Simulation summary

Within HSE06, NpRb2Br2Cl4 [#139] is found to have a calculated bandgap energy of 3.63 eV.
Ba3Ti3O12B2 [#189] was studied in r²SCAN, where its Vzz(Ba) equals 12.5 ×10²¹ V/m², its quadrupole asymmetry parameter for barium equals 0.91, its absolute value of the nuclear quadrupole coupling constant of barium equals 71.4 MHz, its highest pure quadrupole resonance frequency of barium equals 40.4 MHz, its Vzz(Ti) equals -4.97 ×10²¹ V/m² and its quadrupole asymmetry parameter for titanium equals 0.24.
Bi2PdO5 [Pnma] was studied in HSE06, where its calculated bandgap energy equals 1.00 eV.
Within r2SCAN+rVV10, TiNbSe4 [C2/m] is found to have a ratio of absorption cross-section to particle volume for a small sphere suspended in water at wavelengths of 400 to 700 nm of 17 μm²/μm³ and a ratio of absorption cross-section to particle volume for a small sphere suspended in water at wavelengths of 700 to 1350 nm of 7.1 μm²/μm³.
ordered Hf0.5Zr0.5Ga3 [#123] was studied in r²SCAN, where its Fermi-level density of states g(EF) in the presence of SOC equals 0.40 per eV per atom.
BiGa2In4 [#65] was studied in r²SCAN, where its 5s-projected local density of states at the Fermi level per eV per indium atom equals 0.14, its 5p-projected local density of states at the Fermi level per eV per indium atom equals 0.25, its 4s-projected local density of states at the Fermi level per eV per gallium atom equals 0.077, its 4p-projected local density of states at the Fermi level per eV per gallium atom equals 0.30, its 6s-projected local density of states at the Fermi level per eV per bismuth atom equals 0.040 and its 6p-projected local density of states at the Fermi level per eV per bismuth atom equals 0.54.
Within r²SCAN, In2Ni6C [#123] is found to have a spectral width of the indefinite-permittivity range of 0.00 eV and an average interband ε₂ between 800 and 2500 nm of 42.
Zn2OS [#122] was studied in r2SCAN + SOC, where its valence-band spin splitting equals 0.00 meV and its CB spin splitting equals 0.00 meV.